Compound; Space group; Case; Functional; Result
InZr3N2; No. 194; -; PBEsol; "G 98 GPa; Young's modulus of elasticity 246 GPa"
Ba2CaP2; No. 14; -; r²SCAN+rVV10; E_form -1.31 eV per atom
MgPtIn4; I4/mcm; -; r²SCAN+rVV10; "elongation of the crystal's equilibrium form 1.04; degree of flatness of the equilibrium particle shape 1; surface area fraction of the dominant form on the equilibrium crystal shape 18 %; Wulff-shape surface energy Σγ_hkl A_hkl/ΣA_hkl 0.88 J/m2; formation energy of a 5-nanometer particle -0.217 eV per atom; degree of sphericity of the equilibrium crystal habit 0.98"
As3TeSe6; No. 11; -; r²SCAN+rVV10; "mass per unit volume 5.39 g/cc; decomposition energy (negative if stable) 80 meV atom⁻¹; cohesive energy 2.82 eV per atom; total density of states (TDOS) at EF 0.16 per eV per atom"
Mg2AlCr3S8; R-3m; (01-12) surface; the study of adsorption in HSE06+D4 (starting from r²SCAN's structures); adsorption energy ΔE_C calculated with HSE06+D4 4.99 eV
A15 Ta3Au; Pm-3n; (210) surface; r²SCAN; workfunction 4.38 eV
NbSe5; No. 63; -; r²SCAN+rVV10; "mass per unit volume 5.42 g/cc; decomposition energy (negative if stable) 61 meV atom⁻¹; cohesive energy 3.86 eV per atom; total density of states (TDOS) at EF 0.24 per eV per atom"
RbBaTaS4; Pnma; -; r²SCAN; computed VBM–CBM gap 2.83 eV